1. hexagonal Ta₃GeC₂ [P6₃/mmc]: r2SCAN computed band gap 0.00 eV
2. orthorhombic calcium metaplumbate [Pnma]: QSGW computed band gap 2.74 eV